DFT results

| Compound | Space group | Case | Theory | Remark | Top optical phonon [cm-1] |
|---|---|---|---|---|---|
| AgCu2AsTe4 | I-42m | - | PBEsol | without LO-TO splitting | 193 |
| D022 TaPt3 | I4/mmm | on the lattice of VPt3 | PBEsol | without LO-TO splitting | 197 |
| K2Ag2ThS4 | C2/m | +0.8% uniaxial strain along [100] | SevenNet-0 (machine-learned potential) | without LO-TO splitting | 269 |
| rhombohedral HgIn2Se2 | R-3m, no. 166 | - | PBEsol | doubtful: it relaxed to a cell whose proportions differ from the given one's by over 8%; without LO-TO splitting | 223 |
| orthorhombic Bi4O4Se3 | Amm2, no. 38 | -1.2% (010) biaxial strain | HSE06 | without LO-TO splitting | 433 |
| MgZr4Zn | P4/mmm | - | SevenNet-l3i5 (machine-learned potential) | without LO-TO splitting | 215 |
| HfZrTiS6 | P3m1 | +0.75% uniaxial strain along [11-20] | rVV10 | without LO-TO splitting | 344 |
| tetragonal AlAu2Mg | P4/mmm, no. 123 | - | MACE-MPA-0 (machine-learned potential) | without LO-TO splitting | 248 |
| GeSiO4 | Cmmm | - | PET-OMAD-S (machine-learned potential) | without LO-TO splitting | 862 |
| orthorhombic strontium hexafluorozirconate | Cmme, no. 67 | constrained to the BaZrF6 lattice | r²SCAN | without LO-TO splitting | 524 |
| epsilon-tantalum nitride | P-62m, no. 189 | - | PET-OMat-S (machine-learned potential) | without LO-TO splitting | 662 |
| tetragonal BaNiSn3 | I4mm, no. 107 | -1% (001) biaxial strain | HSE06 | without LO-TO splitting | 194 |
| NiAs-type magnesium selenide | - | - | PBEsol+D4 | without LO-TO splitting | 376 |
| Cd5MgSTe5 | P3m1 | - | PET-OMat-S (machine-learned potential) | without LO-TO splitting | 265 |
| hexagonal Cu2In3La | P6/mmm, no. 191 | - | HSE06 | without LO-TO splitting | 213 |
| tetragonal MgNb2Rh3 | P4/mmm, no. 123 | - | HSE06 | without LO-TO splitting | 301 |